Computed values

[SevenNet-0 (machine-learned potential)] Ta₂Nb₄CN₂ (C2): compression modulus = 272 GPa
[LDA+U] ZnCdO2 (P4/mmm), (110) surface, 6.8 Å film: work function = 4.99 eV
[PBE+D3(BJ)] Mg₃ZnO₄(110) slab (P4/mmm), 10.6 Å film: VBM depth below vacuum = 4.81 eV
[MACE-MPA-0+D3(BJ) (machine-learned potential)] HfSn₃O₈ (Immm): mean atomic volume = 12.4 Å3/atom
[rev-vdW-DF2] TiTaAl₆ (Cmmm), neutral point defect Vac_Ta, 32-atom cell, from the pure elements (remark: doubtful: it includes the strain energy of another functional's geometry): formation enthalpy = 1.91 eV
[DFT (PBEsol)] Cd₅HgS₆ (P3m1), point defect Sb_S (site 1 of 6), 1 in 18: unit-cell edge length a = 4.139 Å, lattice constant c = 20.42 Å, ⟨d⟩ from the doped site to its 4 NNs = 2.729 Å, volume change per atom = 1.746 %
[DFT (PBE)] TiTaMo₄ (Amm2), neutral point defect Mo_Ta, 36-atom cell: D(E) averaged from about 0.4 eV below to about 0.4 eV above E_F = 0.699 states/eV per atom
[MS2] bct In(101) slab, 12.9 Å film (remark: doubtful: it includes the strain energy of another functional's geometry): surface energy per unit area = 0.47 J/m^2 [experiment: In (I4/mmm): mean surface energy 0.63 J/m² (generally measured just below the melting point)]
[DFT (PBE)] Ti₅Pd₃Si₈ (Pm): mean atomic volume = 15.0 Å3/atom
[r2SCAN meta-GGA] Heusler LiPd₂Ge (Fm-3m): D(E) averaged from about 0.4 eV below to about 0.4 eV above E_F = 0.429 states/eV per atom
[r2SCAN meta-GGA] Sc₂AlInO₆ (R3): electron band mass = 0.50 m0
[BLYP] IrNiCuAl3 (P4mm), (110) surface, 4.2 Å film: work function = 4.24 eV
[PBE+D3(BJ)] TaWS₄ (P-6m2), point defect Cl_S (next to 3 W), 1 in 16: unit-cell edge length a = 3.224 Å, lattice constant c = 11.90 Å, ⟨d⟩ from the doped site to its 3 NNs = 2.485 Å, volume change per atom = -1.329 %
[r2SCAN meta-GGA] RuTi, (110) thin film, about 9 Å thick, with Al for the outermost Ti: work function = 4.63 eV
[PBEsol+D3(BJ)] thortveitite-type In₂Ge₂O₇ (C2/m): calculated band gap = 1.88 eV [experiment: band gap 4.43 eV]
[optB88-vdW] MoSiC2 (P63mc), (11-20) surface, 7.8 Å film (remark: doubtful: it includes the strain energy of another functional's geometry): surface energy per unit area = 2.14 J/m^2
[DFT (PBEsol)] WGeSi(110) slab (P4/mmm), 4.6 Å film: work function = 4.69 eV
[DFT (PBE)] GaAlPSb (R3m), point defect Mg_Al, 1 in 7: unit-cell edge length a = 4.117 Å, lattice constant c = 20.63 Å, ⟨d⟩ from the doped site to its 4 NNs = 2.643 Å, volume change per atom = 0.554 %
[DFT (PBE)] AlB₂N₃(100) slab (I-4m2), 8.1 Å film (remark: doubtful: it includes the strain energy of another functional's geometry): surface energy per unit area = 1.93 J/m^2
[r2SCAN meta-GGA] HgCdSTe(11-20) slab (P3m1), 6.6 Å film: surface energy per unit area = 0.17 J/m^2
[DFT (PBEsol)] H2MnO2, neutral O vacancy in a sheet, 35-atom cell (remark: not the ground state; doubtful): electron affinity (EA) = 1.59 eV
[r2SCAN meta-GGA] 6H-ZnS(10-10) slab, 4.4 Å film: electron affinity (EA) = 4.00 eV [experiment: ZnS (phase not stated): electron affinity 3.8 eV]
[DFT (PBEsol)] MgTaN₂(110) slab (P4/mmm), 6.5 Å film (remark: doubtful): work function = 2.66 eV
[DFT (PBEsol)] Heusler Ni₂MnSn(110) slab (Fm-3m), 8.4 Å film: work function = 4.51 eV